formula & case & method & remark & ¹⁷O quadrupole coupling C_Q (eQV_zz/h) [MHz] \\
\hline
amorphous In-Ga-Zn-O (In:Ga:Zn = 4:1:1) & O atom (bonded to 4 In; 3.97 Å from the defect) at an O vacancy holding two H (charge 0; as two H on metals; the missing O was bonded to 3 In; nearest metals In at 2.1 Å, In at 2.2 Å, In at 2.2 Å, In at 3.0 Å and In at 3.4 Å) & LAK on r²SCAN geometries & such values missed their lab check; a learned potential made the glass & 2.82 \\
am-Ga$_2$O$_3$ & O atom (bonded to 3 Ga; 3.21 Å from the defect) at an O vacancy (charge +2; the missing O was bonded to 2 Ga; nearest metals Ga at 2.5 Å, Ga at 2.9 Å, Ga at 3.2 Å, Ga at 3.4 Å and Ga at 3.6 Å) & HSE06 on r²SCAN geometries & such values missed their lab check; a learned potential made the glass; includes a lasting rearrangement of the glass & 4.34 \\
amorphous In-Ga oxide (In:Ga = 1:5) & O atom (bonded to 3 Ga; to 4 Ga without the defect; 2.99 Å from the defect) at an O vacancy holding one H (charge -1; as H on metal; the missing O was bonded to 1 In and 2 Ga; nearest metals Ga at 1.6 Å, Ga at 2.0 Å, In at 2.2 Å, Ga at 3.3 Å and Ga at 3.3 Å) & LAK on r²SCAN geometries & such values missed their lab check; a learned potential made the glass; metals trap two of the electrons, and in HSE06 such forms are almost never as stable as charge +1 & 2.82 \\
amorphous In-Ga-Zn oxide (In:Ga:Zn = 2:1:1) & O atom (bonded to 1 In, 1 Ga and 1 Zn at 1.92 to 2.14 Å), defect-free, quenched sample 8 & r²SCAN with semicore states & such values missed their lab check; a learned potential made the glass & 5.57 \\
a-GaZnO (Ga:Zn = 5:1) & O atom (bonded to 1 Ga and 3 Zn; 3.79 Å from the defect) at an O vacancy with one H 3.9 Å away (charge -1; as H on metal; the missing O was bonded to 2 Ga and 2 Zn; the metals nearest to the vacant site are Ga at 1.4 Å, Ga at 1.7 Å, Ga at 2.1 Å, Ga at 3.0 Å and Ga at 3.6 Å) & HSE06 on r²SCAN geometries & such values missed their lab check; a learned potential made the glass; metals trap two of the electrons & -2.92 \\
amorphous In-Ga-Zn-O (In:Ga:Zn = 2:3:1) & O atom (bonded to 3 In and 1 Zn; 2.75 Å from the defect) at an O vacancy holding one H (charge -1; as H on metal; the missing O was bonded to 1 In, 1 Ga and 2 Zn; nearest metals Zn at 1.8 Å, Zn at 1.9 Å, Ga at 2.1 Å, In at 2.4 Å and In at 3.4 Å) & LAK on r²SCAN geometries & such values missed their lab check; a learned potential made the glass; metals trap two of the electrons, and in HSE06 such forms are almost never as stable as charge +1 & -1.21 \\
amorphous In-Ga-Zn-O (In:Ga:Zn = 3:2:1) & O atom (bonded to 3 In and 1 Ga; 2.77 Å from the defect) at an O vacancy holding two H (charge 0; as two H on metals; the missing O was bonded to 3 In and 1 Ga; nearest metals In at 2.1 Å, Ga at 2.2 Å, In at 2.4 Å, In at 2.4 Å and Ga at 3.7 Å) & HSE06 on r²SCAN geometries & such values missed their lab check; a learned potential made the glass & -2.13 \\
a-GaZnO (Ga:Zn = 1:1) & O atom (bonded to 1 Ga and 3 Zn; 3.44 Å from the defect) at interstitial H (charge -1; as a hydroxyl; nearest metals Zn at 2.4 Å, Ga at 2.5 Å, Ga at 2.6 Å, Zn at 2.7 Å and Ga at 3.0 Å) & LAK on r²SCAN geometries & such values missed their lab check; a learned potential made the glass; metals trap two of the electrons; includes a lasting rearrangement of the glass & -3.19 \\
amorphous In-Ga-Zn-O (In:Ga:Zn = 10:1:1) & O atom (bonded to 4 In; 3.51 Å from the defect) at an O vacancy (charge +2; the missing O was bonded to 3 In and 1 Zn; nearest metals In at 2.0 Å, Zn at 2.2 Å, In at 2.2 Å, In at 2.9 Å and Zn at 3.1 Å) & LAK on r²SCAN geometries & such values missed their lab check; a learned potential made the glass; includes a lasting rearrangement of the glass & 2.31 \\
a-InGaO (In:Ga = 1:2) & O atom (bonded to 2 Ga; to 1 In and 2 Ga without the defect; 3.68 Å from the defect) at an O vacancy holding two H (charge +2; as one H on metal and a hydroxyl; the missing O was bonded to 2 In and 1 Ga; nearest metals Ga at 1.9 Å, In at 2.7 Å, Ga at 3.0 Å, Ga at 3.2 Å and In at 3.4 Å) & HSE06 on r²SCAN geometries & such values missed their lab check; a learned potential made the glass & 4.06 \\
amorphous In-Ga-Zn-O (In:Ga:Zn = 1:2:1) & O atom (bonded to 3 In and 1 Ga at 1.84 to 2.34 Å), sample 6, generated by quenching, no defect introduced & LAK on r²SCAN geometries & such values missed their lab check; a learned potential made the glass & 2.89 \\
amorphous In-Ga-Zn oxide (In:Ga:Zn = 2:1:3) & O atom (bonded to 4 In; 3.20 Å from the defect) at an O vacancy (charge +2; the missing O was bonded to 3 In and 1 Zn; nearest metals Zn at 2.1 Å, In at 2.2 Å, In at 2.4 Å, In at 2.6 Å and In at 3.5 Å) & LAK on r²SCAN geometries & such values missed their lab check; a learned potential made the glass; includes a lasting rearrangement of the glass & -2.31 \\